First-principles data

Crystal & Symmetry & Case & Method & Remark & Result \\
\hline
intermetallic FeZn$_2$ (1 1 0) & I4/mmm & 3.6 Å film & r2SCAN & - & density of states within about 0.2 eV of the Fermi level 0.420 states/eV per atom; largest spin moment on one atom 2.878 μB \\
BaCaScTaO$_6$ & F$\bar{4}$3m & - & PBEsol & doubtful: the cell and its end members may not have kept one structure & energy of mixing from Ba2ScTaO6 and Ca2ScTaO6 in the Fm-3m structure 10.26 meV/atom \\
intermetallic MoIr$_7$ & Fm$\bar{3}$m & silver-for-iridium substitution (Ag$_\text{Ir}$) (next to 12 Ir), 1 in 28 & HSE06 & - & density of states within about 0.4 eV of the Fermi level 0.591 states/eV per atom \\
ScIn$_2$Se$_4$ (scandium indium selenide) & R$\bar{3}$m & two-dimensional structure, 1 layer & r2SCAN+D3(BJ) & - & work function 3.90 eV \\
AuAsO$_4$ & I$\bar{4}$ & neutral arsenic vacancy defect (Vac$_\text{As}$), 48-atom cell & Hartree-Fock & - & net spin moment of the cell 5 μB; largest spin moment on one atom 1.210 μB \\
Pb$_4$S$_7$O & R3 & - & PBEsol & - & formation energy -0.29 eV per atom \\
Ba2Ga3Si & Fmmm & Al substituting for Si, 1 in 4 & r2SCAN & - & lattice constant a 8.723 Å; lattice constant b 10.27 Å; lattice constant c 15.14 Å; mean distance from the doped site to its 3 nearest neighbours 2.533 Å; change in volume per atom 1.431 % \\
K$_2$CdPbO$_4$ (potassium cadmium lead oxide) & P2/m & - & PBEsol & - & formation energy -1.28 eV per atom \\
intermetallic TiWCu (1 0 0) & P4/nmm & 6.3 Å film & PBEsol & - & work function 4.05 eV \\
Cu2HfAs2 & P-3m1 & Si substituting for As, 1 in 18 & PBEsol & - & density of states within about 0.4 eV of the Fermi level 0.188 states/eV per atom \\
GeSSe & Pmm2 & - & optB88-vdW & doubtful: it relaxed to a cell whose proportions differ from the given one's by over 8%; without LO-TO splitting & highest zone-center phonon frequency 378 cm⁻¹ \\
Sr$_2$SnP$_2$ (strontium tin phosphide) & Cmc2$_1$ & - & PET-OMat-S (machine-learned potential) & - & volume 28.1 Å³ per atom \\
Ga$_2$Al$_2$N$_3$P & R3m & neutral nitrogen vacancy defect (Vac$_\text{N}$) (site 3 of 3), 32-atom cell & r2SCAN & - & density of states within about 0.4 eV of the Fermi level 0.141 states/eV per atom \\
intermetallic HfPdGa$_2$ (1 0 0) & Pnma & 9.8 Å film & r2SCAN+SOC & doubtful: it includes the strain energy of another functional's geometry & surface energy 1.87 J/m² \\
intermetallic Zr$_3$PdZn$_2$ & P4/mmm & neutral antisite zirconium on the zinc sublattice (Zr$_\text{Zn}$), 24-atom cell, from the pure elements & MACE-MPA-0 (machine-learned potential) & - & formation energy 1.03 eV \\
intermetallic AuCu$_2$Zn & I4/mmm & - & MS-B86bl & - & density of states within about 0.4 eV of the Fermi level 0.295 states/eV per atom \\